Calculated properties

HSE06 ΔSCF on r2SCAN+rVV10 geometries gives a C atom (in CHO2; bonded to H and 2 O) of reacted HCOOH (split into CHO2 (on In and Zn) and H (on O)) on clean amorphous InGaZnO₄ surface (surface coverage 0.86 nm⁻²) (remark: its lab check passed, but had no case like this; one small patch, and a learned potential made the glass; other products may be lower; less sure, as electrons probably drifted into a level that the hole pulls down) a C 1s core-level binding energy (CLBE, from the surface's pre-adsorption vacuum level, aligned to one measured peak) of 295.10 eV. PBEsol ΔSCF on r2SCAN+rVV10 geometries predicts that a Si atom (in C4H13N2Si; bonded to H and 2 N, and to O of the surface) of the adsorbed product of the step O-H* + SiH(NMe2)3 → O-SiH(NMe2)2* + HNMe2 on hydroxylated α-cristobalite SiO₂(101) (single silanols, 4.9 OH/nm²) (surface coverage 0.61 nm⁻²) (remark: not checked against measurements; the product may have lower forms) has a core-level Si 2p3/2 binding-energy shift (relative to Si bonded to H and 3 N in gaseous SiH(NMe2)3) of 1.08 eV.